{"compound": "Cs4 Hg4 K1 Rb3 Te4", "space_group": "P222", "method": "r²SCAN", "remark": "doubtful", "conduction-band effective mass [m_0]": 0.53}
{"compound": "La1 N2 O1 Ta1", "space_group": "Fmm2", "system": "S at the N position (4-fold site), 1 in 12", "method": "r²SCAN", "unit cell dimension a [Å]": 8.015, "length of lattice vector b [Å]": 8.152, "lattice parameter c [Å]": 8.390, "average nearest-neighbor distance at the 2-coordinate dopant site [Å]": 2.390, "per-atom volume change ΔV/V0 [%]": 3.597}
{"compound": "wurtzite BeO", "system": "Rh at the Be position, 1 in 18", "method": "r²SCAN", "remark": "doubtful: two programs disagree under PBEsol", "largest on-site spin moment [μ_B]": 2.109}
{"compound": "As3 Cu4 Ge1 Sr2", "space_group": "C222", "system": "La at the Sr position, 1 in 6", "method": "r²SCAN", "density of states within about 0.4 eV of the Fermi energy [states/eV per atom]": 0.290}
{"compound": "Cs1 Hg1 Na1 Te2", "space_group": "I-4m2", "system": "(100) slab, 4.8 Å film", "method": "GW (G0W0@r2SCAN)", "computed lowest direct band-gap energy E_dir [eV]": 3.112}
{"compound": "Cd1 Hg2 S4 Zn1", "space_group": "I-42m", "system": "Cu at the Zn position, 1 in 4", "method": "HSE06", "computed maximum bandgap in the neighbourhood of the Fermi energy [eV]": 1.110, "computed ε(lowest unoccupied) − ε(highest occupied) [eV]": 0.000}
{"compound": "Fe3S8", "space_group": "R-3", "system": "neutral S vacancy (4-fold site), 33-atom cell", "method": "PBEsol", "average outward displacement of the defect's nearest neighbors [Å]": 0.028, "displacement d_max of the most displaced host atom [Å]": 0.238}
{"compound": "Ga4 O7 Sr1", "space_group": "C2/c", "method": "PBEsol", "E_f [eV/atom]": -2.14}